Computed values

LDA predicts that the (10-10) surface of Ag2V3S6Se [P-62m] (4.7 Å film) (remark: doubtful: it includes the strain energy of another functional's geometry) has a γ_surf of 1.34 J m-2. SevenNet-l3i5 (machine-learned potential) gives Ge2Hf3Ni2Si2Zr [Cm] a GH of 65.50 GPa, a Young's modulus (Voigt–Reuss–Hill average) of 172.7 GPa, a Γ-point frequency of the computational cell's topmost phonon branch of 400.1 1/cm, an enthalpy of mixing ΔH_mix from the C2/m end members Hf2NiGeSi and Zr2NiGeSi of 8.198 meV atom⁻¹, a ν (Hill average) of 0.319 and a longitudinal sound speed in the polycrystalline material of 5.044 km/s. rVV10 predicts that an atomically thin sheet of Pt3SSe2Te3 [Cm] (1 monolayer) (remark: doubtful) has a conduction band minimum below the vacuum level of 5.01 eV. r²SCAN gives Ca3Cu7ZnAg [R-3m] a DOS within ~0.4 eV of EF of 0.432 states/eV per atom. r2SCAN+SOC gives vanadium replacing tantalum in Mo3TaW2 [P4/mmm] (substituted fraction x = 1/4) a DOS within ~0.4 eV of EF of 0.457 states/eV per atom. HSE03 predicts that MgScIr4Ga2 [P4/mmm] has a single-crystal elastic constant C33 of 342.6 GPa, a single-crystal elastic constant C44 of 121.8 GPa and a ν (Hill average) of 0.274. r2SCAN+D3(BJ)-ATM+SOC gives the (001) surface of potassium dichloroiodate(I) [C2/c] (slab thickness = 8.7 Å) a conduction band minimum below the vacuum level of 3.95 eV. HISS+SOC gives an atomically thin sheet of Bi2S2Te [R-3m] (1 monolayer) a calculated minimum direct band gap of 0.692 eV. r2SCAN+SOC gives the (101) surface of Zr4Ru [I4/m] (12.1 Å film) a DOS within ~0.2 eV of EF of 1.008 states/eV per atom. PBEsol gives the (110) surface of CoCuPt [P4mm] (slab thickness = 3.8 Å) a WF of 5.21 eV. PBEsol predicts that a (100) film of Ti7Nb3 (about 13 Å thick (on the ordered crystal's own axes), with Zr for the outermost Ti) has a mean nearest-neighbor separation of 2.681 Å, a thickness d from the bottommost to the topmost atom of 11.89 Å and a distance from a substituent to the closest unsubstituted atom of the slab of 2.788 Å. rVV10 gives Pb substituting for Se (site 2 of 2) in SeO2 [Pmc21] (12.5% Pb) a calculated largest eigenvalue gap in the neighborhood of the Fermi level of 1.026 eV and a calculated HOMO-LUMO gap of 1.026 eV. HSE06 predicts that Rh4NiIn5 [P4/mmm] (remark: doubtful: it includes the strain energy of another functional's geometry) has a formation energy per atom of -0.56 eV per atom. r²SCAN predicts that Al substituting for As in BaSbAs [P3m1] (1 in 9) (remark: doubtful: the cells may differ in a second way, such as a distortion that only some of them made, so their differences needn't come from the stated change) has a DOS within ~0.4 eV of EF of 0.402 states/eV per atom. PBEsol+D3 gives the (100) surface of Cs2SnCl3Br [I4mm] (5.5 Å film) an ionization potential (IP) of 4.72 eV. PBEsol gives the (101) surface of tetragonal triuranium silicide (slab thickness = 9.7 Å) a DOS within ~0.2 eV of EF of 2.575 states/eV per atom.